Relaxed structures from a DFT study of Si on Ga's site at the As core of the Frank partial of vacancy type in GaAs (F-43m)

They can include metastable forms and reference structures, such as a clean host or a free molecule. Learned potentials proposed many of the starting structures, and made any amorphous part.

The defect in the dipole's cell (As308Ga307Si, charge +1), relaxed in r2SCAN:
616
Lattice="21.3215 -21.2769 -1.8854 20.0624 21.2769 1.9412 0 0 16.0337" pbc="T T T"
As 23.966 -11.873 0.049
Ga 26.283 -11.038 0.028
As 26.29 -8.582 0.032
Ga 28.537 -7.616 0.007
As 33.069 -7.46 0.032
Ga 7.869 -6.637 0.043
As 28.513 -5.208 0.022
Ga 24.012 -4.544 0.041
As 7.92 -4.164 0.031
Ga 30.557 -3.885 0.035
As 35.281 -3.739 0.05
Ga 10.285 -3.616 -0.027
Ga 3.353 -2.955 0.031
As 24.107 -2.11 0.039
Ga 29.549 -1.7 0.035
Ga 26.372 -1.226 0.022
As 3.496 -0.47 0.043
As 37.71 -0.357 0.049
As 19.104 -18.344 0.091
Ga 21.49 -17.579 0.093
As 21.579 -15.116 0.072
Ga 23.934 -14.335 0.06
Ga 16.944 -14.103 0.076
As 17 -11.637 0.069
Ga 19.345 -10.949 0.064
Ga 12.43 -10.406 0.077
As 19.378 -8.497 0.061
As 12.446 -7.949 0.089
Ga 21.701 -7.755 0.052
Ga 14.815 -7.397 0.057
Ga 35.274 -6.265 0.051
As 21.711 -5.309 0.052
As 14.849 -4.963 0.057
Ga 17.194 -4.34 0.065
Ga 37.639 -2.853 0.055
As 17.258 -1.916 0.092
Ga 19.575 -1.18 0.068
Ga 12.725 -0.628 0.059
Si 15.024 2.145 0.216
As 12.723 1.749 0.785
Ga 9.457 7.573 1.79
As 7.35 6.188 1.939
As 14.1 7.631 1.911
As 9.528 10.029 1.875
As 16.308 11.02 1.949
Ga 11.684 11.33 1.913
Ga 27.451 -14.285 2.037
As 27.469 -11.785 2.04
Ga 29.682 -10.623 2.015
As 29.76 -8.162 2.031
Ga 25.15 -7.766 2.04
Ga 31.893 -6.788 2.04
As 25.152 -5.316 2.042
Ga 27.412 -4.388 2.026
As 31.89 -4.279 2.04
As 4.506 -3.832 2.032
Ga 6.895 -3.164 2.033
Ga 34.056 -2.938 2.047
As 27.731 -1.957 2.031
Ga 23.004 -1.249 2.048
As 7.172 -0.648 2.024
As 34.066 -0.309 2.041
Ga 4.809 0.321 2.021
Ga 31.875 0.992 2.031
As 22.995 1.179 2.047
Ga 25.304 1.955 2.034
Ga 18.551 2.113 2.046
As 4.967 2.822 2.01
As 32.157 3.475 2.022
Ga 7.369 3.615 2.021
Ga 34.541 4.029 2.024
As 25.305 4.361 2.024
Ga 27.651 4.928 2.021
Ga 20.848 5.313 2.028
As 34.651 6.517 2.013
As 27.726 7.361 2.005
As 20.851 7.748 1.994
Ga 30.105 7.864 2.008
Ga 23.167 8.485 1.997
Ga 16.341 8.58 1.965
As 30.125 10.322 1.999
As 23.191 10.927 1.983
Ga 25.531 11.608 1.989
Ga 18.614 11.864 1.964
As 25.566 14.057 1.978
As 18.637 14.319 1.955
Ga 20.977 15.104 1.966
As 21.044 17.564 1.959
As 22.678 -18.406 2.102
Ga 17.936 -17.492 2.094
As 25.113 -15.145 2.067
As 18.061 -15.013 2.08
Ga 20.42 -14.277 2.078
As 20.477 -11.813 2.068
As 13.547 -11.336 2.071
Ga 22.812 -11.044 2.056
Ga 15.899 -10.719 2.073
As 22.84 -8.586 2.053
As 15.923 -8.267 2.073
As 8.959 -7.565 2.055
Ga 18.269 -7.624 2.067
Ga 11.309 -6.967 2.064
As 18.297 -5.185 2.071
As 11.325 -4.48 2.072
Ga 20.612 -4.457 2.059
Ga 13.732 -4.123 2.061
As 20.696 -2.019 2.063
As 13.695 -1.722 2.065
Ga 16.065 -1.082 2.055
Ga 38.95 0.453 2.051
As 16.253 1.343 2.058
As 18.556 4.534 2.054
Ga 13.982 5.242 2.158
As 11.56 4.748 2.537
As 12.758 1.501 3.351
As 10.846 6.885 3.657
Ga 12.903 8.266 3.898
As 12.896 10.699 3.918
As 15.149 14.245 3.943
As 17.503 17.596 3.948
As 19.969 20.876 3.949
Ga 26.271 -11.038 4.045
As 26.281 -8.579 4.047
As 12.449 -7.936 4.045
Ga 28.513 -7.583 4.028
As 33.077 -7.477 4.04
As 28.499 -5.185 4.038
Ga 24.014 -4.545 4.049
Ga 30.556 -3.883 4.043
As 35.281 -3.741 4.049
Ga 3.354 -2.958 4.029
Ga 29.547 -1.699 4.019
Ga 26.373 -1.231 4.045
As 3.501 -0.474 4.001
Ga 1.161 0.397 3.996
As 30.534 0.5 4.039
Ga 35.359 0.513 4.037
As 26.399 1.15 4.048
Ga 21.858 2.023 4.044
Ga 15.026 2.128 4.038
As 8.553 2.615 4.045
As 35.617 3.045 4.032
Ga 3.746 3.655 3.996
As 28.737 4.117 4.044
As 21.921 4.455 4.041
Ga 31.125 4.479 4.038
Ga 24.229 5.195 4.044
As 31.211 6.937 4.018
Ga 33.575 7.48 4.02
As 24.275 7.624 4.002
As 17.443 7.784 3.99
Ga 26.615 8.278 3.988
Ga 19.741 8.591 4
As 26.643 10.712 3.987
As 19.751 11.037 3.976
Ga 29.018 11.251 4
Ga 15.132 11.768 3.952
Ga 22.079 11.8 3.984
As 22.122 14.255 3.973
Ga 24.475 14.971 3.984
Ga 17.467 15.127 3.956
Ga 19.871 18.399 3.958
As 19.106 -18.345 4.102
Ga 21.492 -17.582 4.107
As 21.578 -15.119 4.085
Ga 23.932 -14.34 4.075
Ga 16.943 -14.108 4.082
As 23.958 -11.875 4.063
As 17 -11.642 4.074
Ga 19.345 -10.95 4.072
Ga 12.437 -10.393 4.06
As 19.379 -8.498 4.07
Ga 21.702 -7.756 4.059
Ga 14.813 -7.371 4.081
Ga 7.86 -6.634 4.059
Ga 35.276 -6.268 4.057
As 21.712 -5.31 4.061
As 14.837 -4.93 4.09
Ga 17.183 -4.312 4.066
As 7.902 -4.159 4.063
Ga 37.638 -2.852 4.063
As 24.107 -2.111 4.055
As 17.238 -1.883 4.052
Ga 19.561 -1.166 4.051
Ga 12.707 -0.78 4.129
As 37.709 -0.356 4.054
Ga 8.243 0.114 4.149
As 19.55 1.266 4.086
As 15.183 4.511 4.104
Ga 17.445 5.357 4.055
Ga 10.269 -3.639 4.177
Ga 11.025 3.09 4.244
As 10.354 -1.216 4.812
Ga 28.614 1.828 4.802
Ga 9.552 7.327 5.789
As 9.598 9.873 5.83
As 7.344 6.149 5.9
As 13.993 7.519 5.939
Ga 11.689 11.302 5.922
Ga 27.488 -14.308 6.047
As 27.487 -11.803 6.035
Ga 29.715 -10.669 5.956
As 29.774 -8.192 6.003
Ga 31.894 -6.791 6.038
Ga 27.41 -4.379 6.046
As 31.891 -4.277 6.046
As 4.469 -3.848 6.042
As 27.747 -1.951 6.047
As 34.126 -0.34 6.049
Ga 4.664 0.34 6.031
Ga 31.934 0.871 6.041
As 22.936 1.17 6.049
Ga 25.219 1.914 6.038
As 4.951 2.823 5.999
As 32.154 3.411 6.03
Ga 7.372 3.604 6.018
Ga 34.527 4.02 6.035
As 25.345 4.342 6.03
Ga 27.675 5.062 6.026
Ga 20.817 5.299 6.045
As 34.648 6.509 6.026
As 27.712 7.459 6.013
As 20.861 7.738 6
Ga 30.108 7.884 6.015
Ga 16.249 8.517 5.984
Ga 23.174 8.485 6.004
As 30.133 10.338 6.007
As 23.191 10.925 5.99
As 16.283 10.978 5.963
Ga 25.536 11.588 5.997
Ga 18.593 11.844 5.976
As 25.564 14.041 5.99
As 18.628 14.306 5.964
Ga 20.97 15.097 5.973
As 21.043 17.559 5.962
As 22.691 -18.405 6.114
Ga 17.934 -17.491 6.102
As 25.133 -15.147 6.075
As 18.058 -15.011 6.089
Ga 20.416 -14.275 6.086
As 20.474 -11.811 6.078
As 13.536 -11.315 6.077
Ga 22.808 -11.041 6.067
Ga 15.897 -10.729 6.077
As 22.838 -8.582 6.064
As 15.923 -8.283 6.074
Ga 25.147 -7.761 6.052
As 8.973 -7.572 6.061
Ga 18.264 -7.62 6.071
Ga 11.357 -7.093 6.077
As 25.151 -5.31 6.054
As 18.286 -5.18 6.07
As 11.409 -4.663 6.083
Ga 20.602 -4.458 6.063
Ga 13.742 -4.012 6.097
Ga 6.835 -3.166 6.064
Ga 34.072 -2.955 6.055
As 20.658 -2.022 6.065
As 13.855 -1.565 6.134
Ga 22.972 -1.257 6.053
Ga 16.203 -1.034 6.087
As 6.923 -0.635 6.085
Ga 38.959 0.451 6.06
As 16.062 1.369 6.131
Ga 18.393 2.116 6.082
As 18.515 4.539 6.075
Ga 13.894 5.074 6.086
As 12.113 3.416 6.381
As 10.381 -1.185 7.339
Ga 28.611 1.829 7.275
As 10.705 6.856 7.841
Ga 12.828 8.2 7.936
As 12.875 10.659 7.935
Ga 26.284 -11.039 8.044
As 26.29 -8.582 8.048
Ga 28.538 -7.616 8.023
As 28.513 -5.208 8.038
As 7.915 -4.169 8.048
Ga 10.277 -3.617 7.984
Ga 3.353 -2.955 8.047
Ga 26.366 -1.225 8.038
Ga 8.332 0.209 7.963
Ga 1.159 0.399 8.036
As 30.532 0.5 8.039
As 26.394 1.155 8.033
As 8.582 2.824 8.046
As 35.617 3.042 8.039
Ga 3.767 3.654 8.005
As 28.737 4.124 8.013
As 21.926 4.452 8.042
Ga 31.126 4.48 8.019
Ga 24.231 5.194 8.016
As 31.211 6.939 8.018
Ga 33.571 7.495 8.024
As 24.272 7.623 8.014
As 17.45 7.782 7.983
Ga 26.613 8.275 8.034
Ga 19.745 8.588 7.993
As 26.64 10.708 8.013
As 19.751 11.033 7.981
Ga 29.012 11.248 8.01
Ga 15.111 11.756 7.958
Ga 22.076 11.795 7.991
As 15.143 14.24 7.952
As 22.112 14.248 7.981
Ga 24.461 14.959 7.988
Ga 17.464 15.127 7.964
As 17.505 17.598 7.956
Ga 19.878 18.402 7.965
As 19.994 20.88 7.957
As 19.105 -18.344 8.108
Ga 21.491 -17.579 8.11
As 21.58 -15.116 8.088
Ga 23.935 -14.336 8.075
Ga 16.945 -14.102 8.093
As 23.966 -11.873 8.066
As 17 -11.636 8.085
Ga 19.343 -10.943 8.08
Ga 12.43 -10.404 8.094
As 19.375 -8.49 8.077
As 12.445 -7.947 8.106
Ga 21.698 -7.751 8.068
As 33.072 -7.464 8.05
Ga 14.812 -7.391 8.073
Ga 7.865 -6.64 8.06
Ga 35.275 -6.266 8.069
As 21.706 -5.305 8.068
As 14.846 -4.958 8.073
Ga 24.008 -4.541 8.057
Ga 17.19 -4.326 8.082
Ga 30.558 -3.886 8.05
As 35.281 -3.74 8.067
Ga 37.639 -2.854 8.072
As 24.101 -2.107 8.055
As 17.246 -1.905 8.106
Ga 29.548 -1.701 8.051
Ga 19.561 -1.171 8.085
Ga 12.698 -0.595 8.102
As 3.497 -0.47 8.06
As 37.711 -0.358 8.066
Ga 35.36 0.511 8.061
As 19.564 1.26 8.057
Ga 21.864 2.019 8.058
As 15.115 4.52 8.124
Ga 17.39 5.356 8.081
Ga 14.958 2.119 8.242
Ga 10.721 4.35 8.152
As 12.601 1.74 8.879
Ga 9.47 7.567 9.8
As 14.094 7.653 9.941
As 9.533 10.024 9.891
Ga 11.687 11.325 9.932
Ga 27.451 -14.286 10.049
Ga 29.683 -10.623 10.028
As 29.76 -8.162 10.046
Ga 27.411 -4.388 10.041
As 4.505 -3.833 10.05
As 27.729 -1.957 10.044
As 7.175 -0.651 10.04
Ga 4.812 0.319 10.038
Ga 31.875 0.992 10.046
Ga 25.297 1.954 10.05
As 4.969 2.821 10.027
As 32.157 3.475 10.038
Ga 7.371 3.614 10.033
Ga 34.542 4.03 10.04
As 25.304 4.361 10.04
Ga 27.65 4.928 10.037
Ga 20.832 5.308 10.042
As 7.356 6.187 9.955
As 34.651 6.517 10.029
As 27.726 7.361 10.022
As 20.848 7.745 10.01
Ga 30.105 7.864 10.024
Ga 23.164 8.483 10.014
Ga 16.338 8.586 9.979
As 30.124 10.322 10.016
As 23.189 10.926 9.999
As 16.308 11.025 9.967
Ga 25.529 11.606 10.006
Ga 18.614 11.867 9.981
As 25.563 14.054 9.995
As 18.638 14.322 9.972
Ga 20.978 15.105 9.983
As 21.045 17.564 9.976
As 22.679 -18.406 10.119
Ga 17.936 -17.492 10.11
As 25.113 -15.146 10.082
As 18.061 -15.012 10.096
Ga 20.42 -14.276 10.093
As 20.476 -11.811 10.082
As 27.47 -11.786 10.055
As 13.547 -11.335 10.087
Ga 22.812 -11.043 10.071
Ga 15.899 -10.718 10.088
As 22.839 -8.585 10.068
As 15.922 -8.266 10.087
Ga 25.149 -7.766 10.055
As 8.958 -7.566 10.072
Ga 18.267 -7.617 10.085
Ga 11.307 -6.965 10.081
Ga 31.894 -6.789 10.056
As 25.151 -5.315 10.056
As 18.292 -5.176 10.09
As 11.321 -4.479 10.087
Ga 20.608 -4.452 10.076
As 31.89 -4.279 10.056
Ga 13.729 -4.119 10.077
Ga 6.894 -3.166 10.051
Ga 34.056 -2.938 10.064
As 20.689 -2.014 10.078
As 13.704 -1.722 10.08
Ga 22.997 -1.247 10.065
Ga 16.079 -1.077 10.098
As 34.066 -0.309 10.057
Ga 38.951 0.453 10.068
As 22.985 1.18 10.064
As 16.255 1.315 10.132
Ga 18.521 2.099 10.082
As 18.542 4.526 10.059
Ga 13.987 5.262 10.142
As 11.567 4.744 10.554
As 12.732 1.491 11.4
As 10.846 6.88 11.679
Ga 12.897 8.266 11.926
As 12.894 10.7 11.945
Ga 28.513 -7.584 12.043
Ga 3.354 -2.959 12.046
Ga 29.547 -1.698 12.034
As 3.503 -0.474 12.018
Ga 1.162 0.397 12.014
Ga 15.01 2.129 12.049
As 35.617 3.045 12.049
Ga 3.746 3.654 12.012
As 31.211 6.938 12.034
Ga 33.575 7.48 12.036
As 24.274 7.624 12.018
As 17.442 7.782 12.004
Ga 26.615 8.278 12.005
Ga 19.74 8.59 12.014
As 26.643 10.711 12.004
As 19.75 11.036 11.993
Ga 29.017 11.25 12.017
Ga 15.131 11.767 11.97
Ga 22.078 11.799 12
As 15.149 14.244 11.962
As 22.121 14.255 11.99
Ga 24.474 14.97 12
Ga 17.467 15.127 11.974
As 17.503 17.596 11.966
Ga 19.872 18.399 11.975
As 19.97 20.876 11.966
As 19.106 -18.345 12.118
Ga 21.492 -17.582 12.123
As 21.577 -15.118 12.1
Ga 23.931 -14.339 12.09
Ga 16.943 -14.108 12.098
As 23.958 -11.875 12.078
As 17 -11.642 12.09
Ga 26.271 -11.038 12.06
Ga 19.345 -10.95 12.087
Ga 12.437 -10.392 12.076
As 26.281 -8.579 12.062
As 19.379 -8.498 12.084
As 12.448 -7.936 12.061
Ga 21.703 -7.756 12.075
As 33.075 -7.473 12.059
Ga 14.814 -7.376 12.097
Ga 7.858 -6.636 12.076
Ga 35.275 -6.267 12.075
As 21.713 -5.31 12.076
As 28.499 -5.185 12.053
As 14.84 -4.937 12.101
Ga 24.015 -4.546 12.064
Ga 17.186 -4.316 12.098
As 7.9 -4.162 12.08
Ga 30.555 -3.883 12.057
As 35.281 -3.74 12.066
Ga 37.638 -2.852 12.08
As 24.107 -2.112 12.068
As 17.244 -1.888 12.092
Ga 19.564 -1.168 12.075
Ga 26.374 -1.231 12.061
Ga 12.699 -0.798 12.135
As 37.709 -0.356 12.07
As 30.536 0.499 12.055
Ga 35.359 0.513 12.053
As 26.402 1.15 12.06
As 19.555 1.264 12.113
Ga 21.861 2.022 12.07
As 8.551 2.617 12.064
As 28.738 4.118 12.06
As 15.177 4.512 12.102
As 21.92 4.454 12.052
Ga 31.126 4.479 12.054
Ga 24.229 5.195 12.059
Ga 17.441 5.354 12.057
Ga 10.267 -3.644 12.195
Ga 8.245 0.115 12.165
Ga 11.022 3.085 12.261
As 10.353 -1.221 12.839
Ga 28.616 1.828 12.816
Ga 9.543 7.333 13.795
As 9.593 9.877 13.847
As 7.338 6.151 13.916
Ga 11.684 11.307 13.942
Ga 29.71 -10.666 13.973
As 29.772 -8.19 14.02
Ga 4.664 0.341 14.049
As 4.95 2.823 14.017
As 32.154 3.411 14.047
Ga 7.369 3.606 14.032
As 25.347 4.343 14.045
Ga 27.677 5.063 14.042
As 34.648 6.509 14.043
As 13.998 7.512 13.969
As 27.712 7.46 14.029
As 20.861 7.738 14.015
Ga 30.109 7.884 14.032
Ga 16.253 8.514 13.998
Ga 23.175 8.485 14.021
As 30.133 10.338 14.024
As 23.19 10.925 14.007
As 16.283 10.975 13.981
Ga 25.535 11.587 14.014
Ga 18.593 11.842 13.993
As 25.562 14.04 14.007
As 18.627 14.304 13.981
Ga 20.97 15.096 13.99
As 21.043 17.558 13.98
As 22.69 -18.405 14.131
Ga 17.934 -17.491 14.119
As 25.131 -15.146 14.091
As 18.058 -15.011 14.106
Ga 20.416 -14.276 14.102
Ga 27.484 -14.306 14.064
As 20.475 -11.812 14.093
As 27.484 -11.801 14.052
As 13.536 -11.316 14.094
Ga 22.808 -11.041 14.083
Ga 15.897 -10.732 14.094
As 22.839 -8.583 14.08
As 15.924 -8.286 14.09
Ga 25.147 -7.762 14.068
As 8.973 -7.572 14.078
Ga 18.267 -7.63 14.09
Ga 11.357 -7.095 14.094
Ga 31.891 -6.786 14.055
As 25.152 -5.311 14.07
As 18.293 -5.192 14.091
As 11.409 -4.664 14.102
Ga 20.608 -4.463 14.081
Ga 27.411 -4.38 14.062
As 31.889 -4.273 14.062
Ga 13.747 -4.033 14.109
As 4.469 -3.848 14.059
Ga 6.836 -3.167 14.081
Ga 34.071 -2.954 14.071
As 20.667 -2.028 14.082
As 27.749 -1.952 14.062
As 13.86 -1.587 14.132
Ga 22.981 -1.261 14.072
Ga 16.199 -1.046 14.128
As 6.927 -0.633 14.103
As 34.127 -0.339 14.066
Ga 38.958 0.451 14.076
Ga 31.936 0.871 14.057
As 22.95 1.167 14.065
Ga 25.23 1.914 14.054
Ga 18.421 2.123 14.115
Ga 34.527 4.02 14.051
As 18.522 4.541 14.081
Ga 13.897 5.065 14.08
Ga 20.827 5.299 14.058
As 16.053 1.387 14.193
As 12.102 3.44 14.408
Ga 28.616 1.83 15.29
As 10.388 -1.177 15.369
As 10.685 6.872 15.857
Ga 8.329 0.216 15.984
Ga 3.765 3.655 16.022
As 28.737 4.124 16.03
Ga 31.126 4.48 16.036
Ga 24.237 5.195 16.033
As 31.211 6.939 16.035
Ga 33.571 7.494 16.041
As 24.273 7.624 16.031
As 17.444 7.768 16
Ga 12.823 8.197 15.955
Ga 19.744 8.578 16.01
As 12.872 10.656 15.953
As 26.64 10.708 16.03
As 19.748 11.026 15.998
Ga 29.012 11.248 16.027
Ga 15.11 11.753 15.975
Ga 22.074 11.791 16.008
As 15.142 14.239 15.969
As 22.111 14.246 15.998
Ga 24.461 14.958 16.005
Ga 17.463 15.125 15.981
As 17.504 17.597 15.973
Ga 19.878 18.401 15.982
As 19.994 20.879 15.973
Ga 1.158 0.399 16.052
As 30.534 0.5 16.055
Ga 35.36 0.511 16.078
As 26.401 1.155 16.051
As 19.59 1.252 16.072
Ga 21.888 2.02 16.073
As 8.583 2.835 16.064
As 35.616 3.042 16.056
As 15.126 4.488 16.149
As 21.931 4.453 16.058
Ga 17.427 5.34 16.099
Ga 26.614 8.275 16.051
Ga 10.709 4.386 16.173
